r2SCAN+rVV10 run on Re6/Mo(110), adsorbed without reacting with the surface (remark: this method missed its lab check) finished: E(heaped or upright) − E(flat-lying) = 1.08 eV
HSE run on wurtzite AlN, defect pair of a B-on-Al substitution and a Li-on-Al substitution, charge -1, spin 1/2, about C1 symmetry, nucleus: N with 4 Al at 1.88 to 1.90 Å, 2.93 Å from the atom with the most spin finished: smallest-magnitude principal value of the ¹⁴N hyperfine tensor = 0.47 MHz, ¹⁴N HFC principal value Aii (second largest in magnitude) = 0.48 MHz, largest-magnitude principal component of the nitrogen-14 hyperfine interaction = 4.76 MHz, core-polarization contribution to the ¹⁴N isotropic hyperfine coupling constant = -1.24 MHz